Simulation summary

When Ba₃MoTc₂O₉ (space group P4/mmm) is calculated with r2SCAN+U, the largest atomic moment is 1.48 μB, the magnetisation is 0.00 T, the size of the spin polarisation at Fermi level is 0.0 % and the lead of parallel spins over the best other order is -293 meV per magnetic atom.
When BaCuF₄ (space group R3̄) is calculated with DFT (PBE), the largest atomic moment is 0.70 μB, the magnetisation is 0.11 T and the lead of parallel spins over the best other order is 5 meV per magnetic atom.